Simulation summary

a-SiO2 with an OH site density of 4.1 sites/nm², reaction [C4H9O3P]H* + HfCl4 → [C4H9O3P]HfCl3* + HCl at a full inhibitor layer of butylphosphonic acid (bound by BuPO3H2 + OH* → PC4H10O3* + H2O; 3.4 per nm²), 1.45 nm² cell by HSE06-D3(BJ)//r2SCAN+rVV10 (remark: not checked against measurements; an unconfirmed saddle; one patch of a glass that a learned potential made; the slab has a lower form) -> transition-state energy (relative to the separated reactants) -1.09 eV, activation barrier (from the adsorbed state) 0.93 eV
a-Si3N4 with an areal density of 4.3 per nm² for NH2 and 4.3 per nm² for NH, reaction [C5H7O2]* + Hf(OtBu)4 → OtBu* + [C5H7O2]Hf(OtBu)3 (Hf(OtBu)4 = tetrakis(tert-butoxo)hafnium) at a full inhibitor layer of acetylacetone (enol) (bound by Hacac + NH2* → C5H7O2* + NH3; 3.4 per nm²), 1.16 nm² cell by HSE06-D3(BJ)//r2SCAN+rVV10 (remark: not checked against measurements; from a constrained structure, not a true saddle; its edge-sharing tetrahedra may be unusually reactive; one patch of a glass that a learned potential made; the slab has a lower form) -> transition-state energy (relative to the separated reactants) 6.54 eV
amorphous Si40C44H60 (SiC:H, [H] = 42 at.%), reaction Si-CH3 + NH3 → Si-NH2 + CH4 of one molecule with one Si-CH3 bond, at one 1.85 Å bond picked for a low transition state, with the attacked Si bonded to 4 C, and the leaving C to 3 H and 1 Si at angles of 105°, 111° and 116° to the bond by r2SCAN+rVV10 (remark: barely checked against measurements; the glass is a bond-switching model; probably about 0.2 eV too low, to judge by coupled cluster on molecules) -> transition-state energy (relative to the free gas and the empty glass) 1.78 eV, activation barrier (from the molecule's lowest state beside the bond) 1.98 eV
a-HfO2 with an OH site density of 6.7 sites/nm², reaction [C4H12NSi]* + Ru(tmm)(CO)3 → [C4H12NSi]Ru(tmm)(CO)2* + CO (Ru(tmm)(CO)3 = tricarbonyl(trimethylenemethane)ruthenium) at a full inhibitor layer of bis(dimethylamino)dimethylsilane (bound by SiMe2(NMe2)2 + H* → SiC4H12N* + C2H7N; 1.7 per nm²), 1.19 nm² cell by r2SCAN+rVV10 (remark: not checked against measurements; an unconfirmed saddle; one patch of a glass that a learned potential made) -> transition-state energy (relative to the separated reactants) 1.56 eV, activation barrier (from the adsorbed state) 2.10 eV